Computed values

4H-SiC (space group P6$_3$mc, No. 186), N$_\text{C}$–V$_\text{Si}$ center, 4H polytype, charge 0, spin 3/2, on the hexagonal site of C and the quasi-cubic site of Si, about Cs symmetry, nucleus: C with 4 Si at 1.88 to 1.90 Å, 2.92 Å from the atom with the most spin, mean of 3 alike by HSE (remark: a state with opposed spins is lower; not HSE06's ground state) → ¹³C Fermi contact term a 7.05 MHz, b(¹³C) (where A∥ = a + 2b) 1.64 MHz, local spin population from Voronoi analysis 0.044 electrons, net s-electron spin within the atom's projector augmented-wave sphere 0.004 electrons, net p-electron spin within the atom's projector augmented-wave sphere 0.025 electrons